First-principles data

Calculations on an Al-for-Zn substitution (AlZn) in nowackiite (Cu6Zn3As4S12) with HSE (remark: further charges may be stable) yield a transition level above valence band (+1/-1) of 0.96 eV and a transition level below conduction band (+1/-1) of 0.67 eV.
Calculations on S on N's site in ZnGaON (Pca21) with r2SCAN with HSE06 band edges yield a transition level above valence band (+1/0) of 2.65 eV and a transition level below conduction band (+1/0) of 0.03 eV.
Calculations on a Ge vacancy defect (VGe) in Ca2Ge3O8 (C2/m) (Wyck. 4h, x/a = 0, y/b = 0.26, z/c = 0.5) with r2SCAN with HSE06 band edges yield a transition level above valence band (+2/+1) of 0.53 eV, a transition level below conduction band (+2/+1) of 4.53 eV, a transition level above valence band (+1/0) of 1.52 eV, a transition level below conduction band (+1/0) of 3.54 eV, a transition level above valence band (0/-1) of 1.88 eV and a transition level below conduction band (0/-1) of 3.18 eV.
With r2SCAN with HSE06 band edges, we obtain for Ag vacancy in LaAgOS (P4/nmm) (remark: The perfect crystal gains by a distortion that a defect or a carrier set off in another calculation, so it is probably unstable at 0 K, and these numbers are for the undistorted form) a transition level above valence band (0/-1) of 0.02 eV and a transition level below conduction band (0/-1) of 2.35 eV.
With r2SCAN with HSE06 band edges, we obtain for Al on Zr's site in BaZr(BO3)2 (R-3) (remark: further charges may be stable) a transition level above valence band (0/-1) of 1.58 eV and a transition level below conduction band (0/-1) of 4.47 eV.
With r2SCAN with HSE06 band edges, we obtain for a Ta vacancy defect (VTa) in AlTaO4 (aluminum orthotantalate) (C2/m) a transition level above valence band (-1/-2) of 2.94 eV, a transition level below conduction band (-1/-2) of 2.80 eV, a transition level above valence band (-4/-5) of 3.49 eV and a transition level below conduction band (-4/-5) of 2.25 eV.
With PBE0, we obtain for the F-F pair (FO–FO) in wurtzite beryllium monoxide (P63mc) a transition level above valence band (+2/0) of 7.12 eV and a transition level above valence band (0/-2) of 8.61 eV.
Calculations on O on S's site in r-BS (R-3m) with r2SCAN+rVV10 with HSE06 band edges yield a transition level above valence band (0/-1) of 2.32 eV and a transition level below conduction band (0/-1) of 0.64 eV.